compound, case, functional, remark, thermochemical threshold energy at 0 K [eV]
the gas-phase ion-pair formation e⁻ + AsO2Cl → AsO2⁺ + Cl⁻ + e⁻, -, PBE0-D3(BJ)//ωB97X-D3(BJ), not checked against measurements, 9.80
gas-phase dissociative electron attachment e⁻ + Mo(CO)3(PMe3) → Mo(CO)2(PMe3)⁻ + CO, -, ωB97M-V//ωB97X-D3(BJ), not checked against measurements, 1.10
the gas-phase dissociative ionization e⁻ + W(CO)4(PF3) → W(CO)4 + PF3⁺ + 2 e⁻, -, ωB97M-V//ωB97X-D3(BJ), not checked against measurements, 13.17
"dissociative electron ionisation of an isolated WCl5(OH2) molecule into WCl5⁺, neutral H2O and 2 outgoing electrons", -, B2GP-PLYP-D3(BJ)//ωB97X-D3(BJ), not checked against measurements, 9.02
the gas-phase ion-pair formation e⁻ + VCl3(NCO) → VCl2(NCO)⁺ + Cl⁻ + e⁻, -, PBE0-D3(BJ)//ωB97X-D3(BJ), not checked against measurements, 8.55
gas-phase dissociative electron attachment e⁻ + InMe(NH2) → InMe⁻ + NH2, -, CCSD(T)//ωB97X-D3(BJ), not checked against measurements, 1.44
gas-phase dissociative ionization e⁻ + Rh(allyl)(CO)3 → Rh(allyl)(CO)2⁺ + CO + 2 e⁻, -, r2SCAN-D4//ωB97X-D3(BJ), not checked against measurements, 8.69
the gas-phase ion-pair formation e⁻ + VH4 → VH3⁺ (rearranged) + H⁻ + e⁻, -, CCSD(T)//ωB97X-D3(BJ), not checked against measurements, 7.99
"dissociative (e,2e) ionization of gas-phase Hf(SiH3)4 to SiH3⁺ and neutral Hf(SiH3)3", -, CCSD(T)//ωB97X-D3(BJ), not checked against measurements, 10.71
the gas-phase ion-pair formation e⁻ + SiClI2 → SiClI⁺ + I⁻ + e⁻, -, PBE0-D3(BJ)//ωB97X-D3(BJ), not checked against measurements, 7.69
gas-phase dissociative ionization e⁻ + InMe(OMe)2 → In(OMe)2⁺ + CH3 + 2 e⁻, -, B2GP-PLYP-D3(BJ)//ωB97X-D3(BJ), not checked against measurements, 9.91
the gas-phase dissociative electron attachment e⁻ + SnHI2 → SnI2⁻ + H, -, CCSD(T)//ωB97X-D3(BJ), not checked against measurements, -0.72
gas-phase dissociative electron attachment e⁻ + Fe(CO)4(CNMe) → Fe(CO)4 + CNMe⁻ (as loosely held pieces), CNMe: methyl isocyanide, r2SCAN-D4//ωB97X-D3(BJ), not checked against measurements; the double hybrid and the other functionals disagree; a ground state's spin is unsure, 2.16
the gas-phase dissociative ionization e⁻ + ReO(NH2) → ReO⁺ + NH2 + 2 e⁻, -, B2GP-PLYP-D3(BJ)//ωB97X-D3(BJ), not checked against measurements; a ground state's spin is unsure, 13.03
the gas-phase ion-pair formation e⁻ + Ge(OH)4 → Ge(OH)3⁺ + OH⁻ + e⁻, -, r2SCAN-D4//ωB97X-D3(BJ), not checked against measurements, 10.43
the gas-phase dissociative electron attachment e⁻ + Ir(PH3) → Ir⁻ + PH3, -, ωB97M-V//ωB97X-D3(BJ), not checked against measurements, 0.56
gas-phase ion-pair formation e⁻ + SiMe3(NEt2) → SiMe3⁻ + NEt2⁺ (rearranged) + e⁻, -, B2GP-PLYP-D3(BJ)//ωB97X-D3(BJ), not checked against measurements, 8.32
gas-phase DEA reaction MoBr2(CO)3 + e⁻ → MoBr(CO)3 + Br⁻, -, ωB97M-V//ωB97X-D3(BJ), not checked against measurements; a ground state's spin is unsure, -0.76
F⁻ + Ge(NH2)3⁺ ion-pair channel of gas-phase GeF(NH2)3 under electron impact, -, B2GP-PLYP-D3(BJ)//ωB97X-D3(BJ), not checked against measurements, 8.27
gas-phase EI fragmentation NiCl2(C2H4) + e⁻ → [NiCl(C2H4)]⁺ + Cl + 2e⁻, -, B2GP-PLYP-D3(BJ)//ωB97X-D3(BJ), not checked against measurements, 11.27
electron-induced dipolar dissociation (DD) of an isolated ZnI molecule into Zn⁺ and I⁻, -, PBE0-D3(BJ)//ωB97X-D3(BJ), not checked against measurements, 7.54
gas-phase DEA reaction ReO2F + e⁻ → ReOF + O⁻, -, CCSD(T)//ωB97X-D3(BJ), not checked against measurements; some of this molecule's thresholds have a large triples correction, 5.57
gas-phase dissociative ionization e⁻ + GeCl2(NMe2) → GeCl2 + NMe2⁺ + 2 e⁻, -, PBE0-D3(BJ)//ωB97X-D3(BJ), "not checked against measurements; a ground state's spin is unsure; the ion is taken intact, though it has a lower isomer", 9.94
the gas-phase ion-pair formation e⁻ + NbFCl4 → NbFCl3⁺ + Cl⁻ + e⁻, -, ωB97M-V//ωB97X-D3(BJ), not checked against measurements, 7.36